Computed values

formula, space group, case, theory, remark, relative enthalpy ΔH vs. the P4/nmm polymorph [meV/atom]
ZrNi, R-3m, at 7.5 GPa, MS2, doubtful: it includes the strain energy of another functional's geometry, 172.2